First-principles data

At the HSE level, tetragonal CaCo2SiSb (#107) (under biaxial strain of -2.4% in the (001) plane) (remark: without LO-TO splitting) shows a highest optical phonon frequency at Γ of 414 cm⁻¹.
According to r2SCAN+D3(BJ)-ATM, tetragonal K2CdZrO4 (#82) (remark: without LO-TO splitting) has a highest optical phonon frequency at Γ of 718 cm⁻¹.
According to LDA, TiN (P-6m2) has a magnetic moment per atom of 0.00 μB/atom.
At the RPA@r2SCAN level, tetragonal LiNaO (#129) shows an enthalpy of formation of -1.43 eV/atom.
According to r²SCAN, orthorhombic ordered Cs0.25Rb0.5K0.25H (#65) has a ρ_calc of 2.651 g/cm3, an average nearest-neighbor distance of 2.951 angstrom, a cell length a of 8.537 angstrom, a lattice parameter b of 12.03 angstrom, a unit cell dimension c of 4.234 angstrom and a mean Rb–neighbor distance (6 nearest neighbors) of 3.009 angstrom.
According to BEEF-vdW, rhombohedral Te2P2S (#166) has a hole effective mass (harmonic mean over directions) of 0.317 m_0, an arithmetic mean of the Voigt and Reuss shear moduli of 20.03 GPa, a Young's modulus E in the Hill approximation of 49.06 GPa, an elastic stiffness c11 of 107.7 GPa and an elastic stiffness c12 of 20.33 GPa.
At the r²SCAN level, AuPd2In (I4/mmm) shows a near-Fermi-level density of states (DOS, window half-width ≈ 0.2 eV) of 0.254 states/eV per atom, an isotropically averaged Drude plasma energy of 6.725 eV, an in-plane Drude plasma frequency of 5.809 eV, an intraband plasma frequency ωp (E ∥ c) of 8.258 eV, a product of resistivity and electron mean free path, averaged over directions of 11.88 10⁻¹⁶ Ω m² and a basal-plane ρλ of 15.40 10⁻¹⁶ Ω m².
According to HSE, orthorhombic ordered WGe0.25Si1.75 (#25) has a calculated VBM–CBM gap of 0.00 eV.
At the GGA-PBEsol level, tetragonal Y2LuAlO (#123) (at 15 gigapascals) shows a near-Fermi-level density of states (DOS, window half-width ≈ 0.2 eV) of 0.461 states/eV per atom.
According to r²SCAN, monoclinic Rb2AcYTe4 (#10) has a low-frequency dielectric constant of 11.6.
According to r²SCAN, tetragonal Ga2S2Te (#109) has a volume of 26.1 Å3/atom.
According to HSE, monoclinic Sn2PtWS3Se5 (#6) has a calculated VBM–CBM gap of 0.00 eV.